DFT results

At the GGA-PBEsol level, Fe₂PtPd (Pmmm, #47) (remark: doubtful) shows a magnetocrystalline anisotropy energy (positive for an easy axis) of -0.050 meV/atom and a MCA energy density (+ easy axis, − easy plane) of -0.602 MJ/m³. At the rVV10 level, Fe₂CrCSn (P4/mmm, #123) ((001) in-plane biaxial strain of -2%) (remark: doubtful) shows a magnetocrystalline anisotropy energy (positive for an easy axis) of 0.121 meV/atom, a MCA energy density (+ easy axis, − easy plane) of 1.651 MJ/m³, a m_L (most magnetic element) of 0.019 μB, a strain energy per atom of 10.31 meV/atom and a mean in-plane normal stress in the tension-positive convention of -6.919 GPa. According to rVV10, TaMnCu₆ (P4/mmm, #123) (remark: doubtful) has a magnetocrystalline anisotropy energy (positive for an easy axis) of 0.014 meV/atom and a MCA energy density (+ easy axis, − easy plane) of 0.169 MJ/m³. According to GGA-PBEsol, MnPt₃ (P4/mmm, #123) (remark: not the ground state; doubtful) has a magnetocrystalline anisotropy energy (positive for an easy axis) of 0.801 meV/atom and a MCA energy density (+ easy axis, − easy plane) of 8.856 MJ/m³. Measurements on FePd (L1_0, P4/mmm) find a magnetic anisotropy constant of 1.8 MJ/m³ (300 K, uniaxial Ku). At the GGA-PBEsol level, iron palladium (R-3m, #166) (remark: doubtful) shows a magnetocrystalline anisotropy energy (positive for an easy axis) of 0.051 meV/atom and a MCA energy density (+ easy axis, − easy plane) of 0.623 MJ/m³. According to GGA-PBEsol, MnPt₅ (Cmmm, #65) (remark: doubtful) has a magnetocrystalline anisotropy energy (positive for an easy axis) of -0.067 meV/atom and a MCA energy density (+ easy axis, − easy plane) of -0.729 MJ/m³. At the LDA level, HfFe₄Zr (F-43m, #216) (-2% axial strain in the [001] direction) (remark: doubtful) shows a magnetocrystalline anisotropy energy (positive for an easy axis) of -0.035 meV/atom, a MCA energy density (+ easy axis, − easy plane) of -0.430 MJ/m³, a m_L (most magnetic element) of 0.058 μB, a strain energy per atom of 1.807 meV/atom and a σ_uniaxial (tensile > 0) of -2.564 GPa. According to GGA-PBEsol, W₃CoNi₄ (P4/mmm, #123) (at the lattice parameters of Fe₃CoNi₄) (remark: doubtful) has a magnetocrystalline anisotropy energy (positive for an easy axis) of -0.002 meV/atom and a MCA energy density (+ easy axis, − easy plane) of -0.037 MJ/m³.